Pt3Zr2S2Se8 in P-3m1, no. 164, bromine atom occupying a sulfur lattice site (Br_S), 1 out of 6
functional: PBE+D3(BJ)
unit cell dimension a: 3.718 angstrom
c-axis lattice parameter: 27.18 angstrom
mean dopant–neighbour distance over the 3 closest atoms: 2.836 angstrom
lattice volume change on a per-atom basis: 1.021 %

TiSi2C3 in P63mc, N substituting for C (next to 1 Si and 3 Ti), 16.7% N
functional: DFT (r2SCAN)
unit cell dimension a: 3.127 angstrom
c-axis lattice parameter: 15.71 angstrom
mean dopant–neighbour distance over the 4 closest atoms: 1.944 angstrom
lattice volume change on a per-atom basis: -1.358 %

W2NbS4Se2 in Cm, no. 8, aluminum atom occupying a tungsten lattice site (Al_W) (next to 3 S and 3 Se), doped with 16.7% aluminum
functional: PBE+D3(BJ)
unit cell dimension a: 12.23 angstrom
b-axis length: 3.264 angstrom
c-axis lattice parameter: 9.691 angstrom
mean dopant–neighbour distance over the 6 closest atoms: 2.497 angstrom
lattice volume change on a per-atom basis: 1.253 %

Sc2AlN3 in Immm
functional: DFT (PBE)
unit cell dimension a: 3.085 angstrom
b-axis length: 4.466 angstrom
c-axis lattice parameter: 9.237 angstrom
ρ_calc: 4.147 g/cm3
⟨dNN⟩: 2.141 angstrom
minimum nearest-neighbour distance: 2.106 angstrom

TiAu2MgGe2 in R3m, no. 160, phosphorus atom occupying a germanium lattice site (P_Ge) (10-fold site), 1 out of 8
functional: DFT (PBEsol)
unit cell dimension a: 4.279 angstrom
c-axis lattice parameter: 21.32 angstrom
mean dopant–neighbour distance over the 10 closest atoms: 2.888 angstrom
lattice volume change on a per-atom basis: -0.016 %

Sn2ZnNi, thin film exposing the (10-10) face, thickness ≈ 7 Å
functional: DFT (PBEsol)
unit cell dimension a: 4.165 angstrom
b-axis length: 4.973 angstrom
⟨dNN⟩: 2.518 angstrom
thickness excluding van der Waals radii: 5.583 angstrom

SnGeSe2 in P2_1/m, no. 11
functional: rVV10
unit cell dimension a: 4.538 angstrom
b-axis length: 4.102 angstrom
c-axis lattice parameter: 11.64 angstrom
ρ_calc: 5.355 g/cm3
⟨dNN⟩: 2.684 angstrom
interaxial angle β in the conventional cell: 90.78 degrees

Co4TiSc in F-43m, no. 216, hafnium atom occupying a titanium lattice site (Hf_Ti), 1 out of 4
functional: DFT (PBE)
unit cell dimension a: 6.796 angstrom
mean dopant–neighbour distance over the 16 closest atoms: 2.872 angstrom
lattice volume change on a per-atom basis: 1.186 %

Li3CsS2 in P-3m1, no. 164
functional: DFT (r2SCAN)
unit cell dimension a: 5.924 angstrom

Sn3TiS8 in R-3m, no. 166
functional: DFT (PBE)
unit cell dimension a: 7.469 angstrom
c-axis lattice parameter: 17.56 angstrom

ThSiS in I4/mmm, Cl substituting for S, 1 in 10
functional: DFT (r2SCAN)
unit cell dimension a: 3.920 angstrom
c-axis lattice parameter: 17.18 angstrom
mean dopant–neighbour distance over the 5 closest atoms: 2.998 angstrom
lattice volume change on a per-atom basis: 0.181 %

ZrZnP in P31m, As substituting for P (next to 3 Zn and 6 Zr), 1 in 9
functional: DFT (PBE)
unit cell dimension a: 6.751 angstrom
c-axis lattice parameter: 3.728 angstrom
mean dopant–neighbour distance over the 9 closest atoms: 2.760 angstrom
lattice volume change on a per-atom basis: 1.130 %